Computed values

Formula, Theory, Remark, log10 of the bimolecular rate constant in cm³/(molecule·s) at 100 °C (high-pressure limit), log10 of the bimolecular rate constant in cm³/(molecule·s) at 200 °C (high-pressure limit), log10 of the bimolecular rate constant in cm³/(molecule·s) at 300 °C (high-pressure limit), log10 of the bimolecular rate constant in cm³/(molecule·s) at 400 °C (high-pressure limit)
gas-phase formation of SiClF3 and BCl2F from SiF4 and BCl3 via ligand exchange, transition-state theory with Eckart tunneling on r2SCAN-D4//ωB97X-D3(BJ), not checked against measurements, -29.8, -26.4, -24.2, -22.6
gas-phase formation of SiH3CH3 and AlH2(CH3) from SiH2(CH3)2 and AlH3 via ligand exchange, transition-state theory with Eckart tunneling on PW6B95-D3(BJ)//ωB97X-D3(BJ), not checked against measurements, -24.3, -22.0, -20.5, -19.4